Simulation summary

Calculations on BaSi$_6$N$_8$ (Imm2) with DFT-r2SCAN yield a directionally averaged hole effective mass (harmonic mean) of 1.686 m₀.

With PET-MAD-S 1.6 (machine-learned potential), we obtain for ScInN$_2$ (P4/nmm) a C44 of 138.2 GPa, a ν$_H$ of 0.237, an aggregate compressional wave velocity V$_P$ of 7.373 km/s, a transverse sound velocity v$_t$ of the polycrystalline aggregate of 4.328 km/s and a Θ$_D$ (elastic) of 624.9 K.

Calculations on SrSnS3 (P63/mmc) with rSCAN (remark: doubtful: it includes the strain energy of another functional's geometry) yield a ΔE$_f$ of -1.08 eV per atom.

With DFT-PBE, we obtain for Cd$_2$MnZnS$_4$ (Cm) a directionally averaged hole effective mass (harmonic mean) of 0.362 m₀ and a maximum atom-resolved spin moment of 4.283 Bohr magnetons.